Task: estimate the SevenNet-0 (machine-learned potential) result for Hf3Co2Ge3 in Cmcm.
Answer: θD^el 250.2 K

Task: estimate the PBEsol+SOC result for V substituting for Zr in a sheet of Hf3Zr2Se10 (1 in 4) (remark: doubtful: the moment doesn't fit the electron count, so bands are partly filled on this k-mesh).
Answer: total magnetic moment per cell 1.584 μB, maximum site-projected spin moment 1.534 μB and largest absolute orbital contribution to an atom's magnetic moment 0.057 μB

Task: estimate the MS0 result for the (100) surface of Mg2YIn3 in Cmmm (9.0 Å film) (remark: doubtful: it includes the strain energy of another functional's geometry).
Answer: surface energy 0.88 J m⁻²

Task: estimate the r2SCAN+SOC result for Nb4Al3 in Cmmm.
Answer: D(E) averaged from about 0.4 eV below to about 0.4 eV above EF 0.755 states/eV per atom

Task: estimate the r2SCAN meta-GGA result for Mo3N2 in R-3m.
Answer: D(E) averaged from about 0.4 eV below to about 0.4 eV above EF 0.509 states/eV per atom

Q: What does DFT-LDA give for a Sn-on-As substitution (site 2 of 3) in In6PAs5 in R3 (1 in 20) (remark: doubtful: it includes the strain energy of another functional's geometry)?
A: The ΔE_sub is 1.34 eV.

Q: What does r2SCAN-L give for TaMo7Ga4C4 in Aem2 (far pair)?
A: The D(E) averaged from about 0.4 eV below to about 0.4 eV above EF is 0.585 states/eV per atom.

Q: What does HSE06 hybrid DFT give for an Ag-on-Ru substitution in RuPt in R-3m (1 in 16)?
A: The D(E) averaged from about 0.4 eV below to about 0.4 eV above EF is 0.816 states/eV per atom.

Q: What does HSE06 hybrid DFT give for Fe substituting for Ni (9-fold site) in Mg3TiNi4 in P4/mmm (1 in 16) (remark: doubtful: it includes the strain energy of another functional's geometry)?
A: The ΔE_sub is 1.44 eV.

Q: What does r2SCAN+D3(BJ) give for a sheet of SbAsTe3 in Pnma (2 layers)?
A: The E_vac − E_VBM is 4.93 eV.

Q: What does DFT (PBEsol) give for neutral Fe on the Co site (next to 4 B, 3 Co, 5 Fe and 3 Ni) in Fe3Co4NiB4 in Cmm2 (36-atom cell)?
A: The D(E) averaged from about 0.4 eV below to about 0.4 eV above EF is 0.880 states/eV per atom, the spin polarization ratio near the Fermi energy is -33.09 %, the total magnetic moment per cell is 28.46 μB and the maximum site-projected spin moment is 1.867 μB.

Task: estimate the HSE06 hybrid DFT result for the (101) surface of Sc5IrZn4 in P4/mmm (12.8 Å film) (remark: doubtful: it includes the strain energy of another functional's geometry).
Answer: surface energy 1.59 J m⁻²

Q: What does DFT (PBEsol) give for V3Ga2 in P4/mbm?
A: The lowest zone-center optical phonon frequency (negative if imaginary) is 95.25 cm^-1.

Q: What does r2SCAN meta-GGA give for a Ge-on-Ga substitution in AgGa2AsSe2 in I-4m2 (1 in 10)?
A: The theoretical max. energy gap near EF is 0.391 eV and the theoretical occupied-unoccupied gap is 0.000 eV.

Q: What does HISS give for a (001)-oriented slab of Au3Ag6In2 (about 10 Å thick (on the ordered crystal's own axes), with Bi for the outermost Ag) (remark: doubtful)?
A: The vacuum work function is 4.01 eV.

Task: estimate the DFT (PBEsol) result for a neutral Ga vacancy (site 3 of 3) in Sr2PtPd3Ga4 in P-4m2 (30-atom cell).
Answer: D(E) averaged from about 0.4 eV below to about 0.4 eV above EF 0.466 states/eV per atom

Task: estimate the DFT (PBEsol) result for a (100) film of Au4Cu5Zn (about 13 Å thick (on the ordered crystal's own axes), with Ag for the outermost Au).
Answer: D(E) averaged from about 0.2 eV below to about 0.2 eV above EF 0.294 states/eV per atom

Task: estimate the r2SCAN meta-GGA result for La2PbGe2 in P4/mbm.
Answer: D(E) averaged from about 0.4 eV below to about 0.4 eV above EF 0.424 states/eV per atom

Task: estimate the AM05 result for a neutral missing In atom in Sc10In3Sb3 in P-62m (32-atom cell).
Answer: D(E) averaged from about 0.4 eV below to about 0.4 eV above EF 0.956 states/eV per atom

Task: estimate the DFT (PBEsol) result for a neutral N interstitial defect in NbCo9Al2 in P4/mmm (48-atom cell).
Answer: D(E) averaged from about 0.4 eV below to about 0.4 eV above EF 1.219 states/eV per atom, spin polarization ratio near the Fermi energy -50.18 %, total magnetic moment per cell 32.01 μB and maximum site-projected spin moment 1.482 μB

Q: What does DFT (PBEsol) give for a (11-20) slab of Al5As3Sb2 in R3m (8.3 Å film)?
A: The E_vac − E_VBM is 5.12 eV.

Q: What does HSE06 hybrid DFT give for Pt substituting for Pd (next to 2 Cr, 8 Pd and 2 Zn) in CrPd6Zn in Pmmm (1 in 24)?
A: The D(E) averaged from about 0.4 eV below to about 0.4 eV above EF is 0.541 states/eV per atom, the spin polarization ratio near the Fermi energy is -27.61 %, the total magnetic moment per cell is 3.357 μB and the maximum site-projected spin moment is 3.659 μB.

Q: What does DFT (PBEsol) give for Ba2SrV3O9 in P-3m1 (remark: doubtful: the cell and its end members may not have kept one structure)?
A: The ΔE_mix vs. Pm-3m BaVO3 and Pm-3m SrVO3 is 5.431 meV per atom.

Task: estimate the DFT (PBEsol) result for Hf5Al in P-62m.
Answer: volume per atom 20.5 A^3/atom